crystal, symmetry, case, method, remark, result
hexagonal lanthanum(III) oxide, P-3m1, "H-Al pair (H_i–Al_La), minimum-energy configuration at every charge state", DD-r²SCAN, not checked against measurements, "(+/-) thermodynamic transition level above the valence band edge 4.03 eV; linear pressure coefficient of ε(+1/-1) − E_VBM -1 meV/GPa; d(E_C − E_T)/dp, +1/-1 level 4 meV/GPa"
diamond cubic Si, Fd-3m, interstitial Zn, HSE06, a lower state may be missing; a less sure level; may be too deep; this method missed its lab check, (+/0) thermodynamic transition level above the valence band edge 0.72 eV; (+/0) thermodynamic transition level below the conduction band edge 0.42 eV
zinc blende SiGe, -, "Pt atom occupying a Si lattice site, ordered compound, not a random alloy, M_tot(q = +1) = 1 μB, M_tot(q = 0) = 2 μB", HISS, the same atoms are lower as another defect; the spin is unsure; this method missed its lab check, (+/0) thermodynamic transition level above the valence band edge 0.42 eV; (+/0) thermodynamic transition level below the conduction band edge 0.93 eV
argutite (germanium oxide), -, interstitial P atom, r²SCAN with HSE06 band edges, a lower state may be missing; an unsure finite-size correction; the host's gap may be too narrow, (5+/3+) thermodynamic transition level above the valence band edge 1.98 eV; (5+/3+) thermodynamic transition level below the conduction band edge 1.78 eV
cubic scandium(III) oxide, -, "H-vacancy pair (H_i–V_Sc), minimum-energy configuration at every charge state", r2SCAN, not checked against measurements, "(0/2-) thermodynamic transition level above the valence band edge 0.66 eV; linear pressure coefficient of ε(0/-2) − E_VBM 1 meV/GPa; d(E_C − E_T)/dp, 0/-2 level 7 meV/GPa"
AlSb, F-43m, interstitial Ti, HSE06, "a lower state may be missing; spin-orbit coupling matters here, and is left out; less sure for a partly filled d or f shell; a charge may not be stable; this method missed its lab check", (2+/+) thermodynamic transition level above the valence band edge 0.25 eV; (2+/+) thermodynamic transition level below the conduction band edge 1.51 eV
substitutional defect Ga_S in an unsupported 2H-MoS2 sheet one monolayer thick, -, -, HSE06, such values missed their lab check, (+/0) thermodynamic transition level above the valence band edge 0.69 eV; (+/0) thermodynamic transition level below the conduction band edge 1.53 eV; (+1/0) transition level referenced to vacuum -5.68 eV; (0/-) thermodynamic transition level above the valence band edge 1.66 eV; (0/-) thermodynamic transition level below the conduction band edge 0.56 eV; (0/-1) transition level referenced to vacuum -4.71 eV
alpha-Al2O3, R-3c, P on O's site, r²SCAN with HSE06 band edges, an unsure finite-size correction; the host's gap may be too narrow; this method missed its lab check, (5+/4+) thermodynamic transition level above the valence band edge 2.23 eV; (5+/4+) thermodynamic transition level below the conduction band edge 5.88 eV; (4+/3+) thermodynamic transition level above the valence band edge 3.16 eV; (4+/3+) thermodynamic transition level below the conduction band edge 4.95 eV; (3+/+) thermodynamic transition level above the valence band edge 3.50 eV; (3+/+) thermodynamic transition level below the conduction band edge 4.61 eV
vacancy of S in free-standing monolayer MoSSe (Janus 2H), -, -, r²SCAN+rVV10+SOC, such values missed their lab check, (+/0) thermodynamic transition level above the valence band edge -0.19 eV; (+/0) thermodynamic transition level below the conduction band edge 1.79 eV; (+1/0) transition level referenced to vacuum -6.00 eV; (0/-) thermodynamic transition level above the valence band edge 1.45 eV; (0/-) thermodynamic transition level below the conduction band edge 0.15 eV; (0/-1) transition level referenced to vacuum -4.36 eV
rock salt magnesia, -, "Zr atom occupying a Mg lattice site, minimum-energy configuration at every charge state", r2SCAN, not checked against measurements, "(2+/+) thermodynamic transition level above the valence band edge 4.18 eV; linear pressure coefficient of ε(+2/+1) − E_VBM -6 meV/GPa; d(E_C − E_T)/dp, +2/+1 level 67 meV/GPa"
baddeleyite-type hafnium dioxide, -, "Br atom occupying an O lattice site, O sublattice position coordinated by 3 Hf atoms, mean separation 2.08 Å, total spin magnetization 1 μB (charge state +4), 0 μB (charge state +3)", r2SCAN, it has rearranged away from the named sites; one charge is never the lowest (negative U); one charge would lose its carrier to a band; the host itself traps this carrier about as well; this method missed its lab check, (4+/3+) thermodynamic transition level above the valence band edge -0.54 eV; (4+/3+) thermodynamic transition level below the conduction band edge 5.13 eV
InAl7N8, Cm, "interstitial Ti atom, chemically ordered alloy", G0W0 from r²SCAN + r²SCAN relaxation energies, a lower state may be missing; less sure for a partly filled d or f shell; an unsure finite-size correction; the host's gap may be too narrow; not converged with the cell's size; not checked against measurements, (4+/3+) thermodynamic transition level above the valence band edge 1.06 eV
a-In-Ga-Zn-O (In:Ga:Zn = 4:1:1) containing an O_i defect, -, "at a site where it rests at charge 0 as a peroxide ion, with O bonded to In at 2.12 Å, Ga at 2.18 Å, and O bonded to Zn at 1.97 Å, In at 2.12 Å", HSE06 (relaxed in HSE06), "a learned potential made the glass; not checked against measurements, and a related check on crystals missed; one site in one model; includes a lasting rearrangement of the glass; the glass itself moved as HSE06 relaxed it", (0/2-) thermodynamic transition level above the valence band edge 1.11 eV
Ge4Se3S, P-1, "Al on Ge's site, an ordered alloy, on the 2i site with 1 S + 2 Se neighbours at a mean 2.53 Å", DD-RSH-CAM, a charge may not be stable; this method missed its lab check, (+/0) thermodynamic transition level above the valence band edge 0.66 eV; (+/0) thermodynamic transition level below the conduction band edge 0.75 eV; (0/-) thermodynamic transition level above the valence band edge 0.70 eV; (0/-) thermodynamic transition level below the conduction band edge 0.72 eV
β-silicon nitride, P63/m, "P-O pair (P_Si–O_N), minimum-energy configuration at every charge state", r2SCAN, not checked against measurements, "(0/2-) thermodynamic transition level above the valence band edge 3.85 eV; linear pressure coefficient of ε(0/-2) − E_VBM 17 meV/GPa; d(E_C − E_T)/dp, 0/-2 level -2 meV/GPa"
substitutional defect Au_Mo in an unsupported 2H-MoTe2 sheet one monolayer thick, -, -, r²SCAN+rVV10+SOC, such values missed their lab check, (0/-) thermodynamic transition level above the valence band edge 0.72 eV; (0/-) thermodynamic transition level below the conduction band edge 0.31 eV; (0/-1) transition level referenced to vacuum -4.22 eV; (-/2-) thermodynamic transition level above the valence band edge 1.35 eV; (-/2-) thermodynamic transition level below the conduction band edge -0.32 eV; (-1/-2) transition level referenced to vacuum -3.59 eV